First-principles data

Formula & Space group & Case & Theory & Result \\
\hline
rutile (TiO₂) & - & substitutional technetium impurity at the titanium site, +1 charge state, S = 1, near-C2 symmetry & PBEsol on HSE06 geometries & net spin on all the O atoms 0.44 electrons; net spin on all the Tc atoms 1.34 electrons; net spin on all the Ti atoms 0.22 electrons \\
α-quartz SiO2 & P3221 & S on O's site next to Zr on Si's site, charge -1, spin 1/2, about C1 symmetry & DD-PBE0 on HSE06 geometries & net spin on all the O atoms 0.22 electrons; net spin on all the S atoms 0.05 electrons; net spin on all the Si atoms 0.06 electrons; net spin on all the Zr atoms 0.68 electrons \\